DFT results

r²SCAN+rVV10 gives the reaction PH2* + H* → PH* + H2(g) (elimination from an adsorbed fragment; the group's H leaves with the other site's H, and its P atom bonds to that site) at neighbouring atoms of two dimers in one row (Si-PH2 and Si-H) on otherwise H-covered Si(001)-2×1 (2.36 nm² cell) a ZPE correction to E_a of -0.14 eV and a ZPE correction to the reaction energy, with separated products as the final state of -0.16 eV.
r²SCAN+rVV10 predicts that the etch step (*O)3Si(OH) + HF(g) + HF(g) → (*O)2SiF(OH) + *OH + HF(g) (HF breaking the Si-O back bond, with a second HF as the proton's relay) on amorphous SiO2 surface with an OH density of 4.1 nm⁻² (one Si at the site coordinated before the step to O at 1.60, 1.63, 1.64 and 1.64 Å, 1.45 nm² simulation cell) (remark: one patch of a glass that a learned potential made; one site of one small amorphous model; the surface is metastable, as it has a lower form) has a ZPE(TS) − ZPE(adsorbed state) of -0.04 eV, a zero-point energy correction to the transition-state energy, relative to the separated reactants of 0.12 eV, a ΔZPE for co-adsorbing both reactant molecules prior to reaction of 0.16 eV and a ZPVE correction to ΔE_rxn (separated products relative to separated reactants) of 0.11 eV.